First-principles data

With HSE, we obtain for Hf2NbSi (P4/mmm) a formation energy of -0.36 eV per atom.
Calculations on Co3TaS4 (#215) with DFT-LDA (remark: not the ground state; doubtful: it includes the strain energy of another functional's geometry) yield a formation energy of -0.47 eV per atom.
Calculations on Na6K3As2P (#71) ((010) biaxial strain, ε = -1.5%) with GGA-PBEsol yield a V/N of 23.7 A^3/atom.
With GGA-PBEsol, we obtain for Cs4AuBr3 (Cmmm) a lowest optical-branch frequency at the BZ center (negative for an imaginary mode) of 20.41 cm-1, a direction-averaged optical dielectric constant of 2.919 and a direction-averaged n(0) of 1.708.
With PET-MAD-S 1.6 (machine-learned potential), we obtain for Cd4SSe2Te (#99) a B0 of 54 GPa.
With HSE, we obtain for Ag2TeI4 (#87) ((100) biaxial strain, ε = +1.6%) a lowest optical-branch frequency at the BZ center (negative for an imaginary mode) of 29.85 cm-1.
With GGA-PBEsol, we obtain for ScGaAl2N4 (P-42m) (+1.5% biaxial strain in the (001) plane) a calculated VBM–CBM gap of 2.88 eV.
With HSE, we obtain for SnCuY3S7 (#173) a V/N of 21.3 A^3/atom.
With r²SCAN, we obtain for Mo2AlTlO8 (#164) a formation energy of -2.25 eV per atom.
Calculations on GaScZnSe2STe (#1) with r²SCAN yield a direction-averaged optical dielectric constant of 6.357 and a direction-averaged n(0) of 2.521.
With r²SCAN, we obtain for Ni4LuGe (#216) (keeping the LuNi4Sn lattice) an electronic density of states near the Fermi level (within about 0.2 eV) of 0.846 states/eV per atom, a direction-averaged Drude plasma frequency of 3.125 eV and a ρ × λ (directional average) of 14.85 10⁻¹⁶ Ω m².
With r²SCAN, we obtain for PbGe (#156) (remark: without LO-TO splitting) an ω_max(Γ) of 231 cm-1.
With HSE, we obtain for HgCu2SiSe4 (#121) ((001) biaxial strain, ε = -3%) a lattice strain perpendicular to the (001) planes of 3.829 %.
With r²SCAN, we obtain for 3R-GaCuO2 (at a pressure of 5 GPa) a dilatation ΔV/V of -2.792 %.
Calculations on Ba2ErBiO6 (Fm-3m) (on the lattice of Ba2ErSbO6) with HSE (remark: doubtful: the run may have ended in a false, metastable or unconverged electronic or spin state) yield an electronic density of states near the Fermi level (within about 0.2 eV) of 0.218 states/eV per atom, an electron spin polarization in an energy window around EF of -99.99 % and a largest on-site spin moment of 3.119 μ_B.
With r²SCAN, we obtain for RhCuTe4 (P2/m) (at 8 GPa) a V/N of 22.1 A^3/atom.